With HSE06, on r2SCAN+rVV10's cells, we obtain for Ba2ScAlTe5 in Cmc21 a pressure coefficient dE_g/dp of the HSE06 bandgap of -112 meV per GPa and a derivative of the HSE06 energy gap with respect to ln V of 3.67 eV.
With HSE06, on r2SCAN+rVV10's cells, we obtain for orthorhombic Ba4PI4F in I222, No. 23 a pressure coefficient dE_g/dp of the HSE06 bandgap of -172 meV per GPa and a derivative of the HSE06 energy gap with respect to ln V of 3.67 eV.
With HSE06, on r2SCAN's cells, we obtain for monoclinic La4N2Se3 in C2/c, No. 15 a pressure coefficient dE_g/dp of the HSE06 bandgap of -15 meV per GPa and a derivative of the HSE06 energy gap with respect to ln V of 0.96 eV.
Calculations on Sr4SiI4 in C2/m with HSE06, on r2SCAN+rVV10's cells yield a pressure coefficient dE_g/dp of the HSE06 bandgap of -172 meV per GPa and a derivative of the HSE06 energy gap with respect to ln V of 3.02 eV.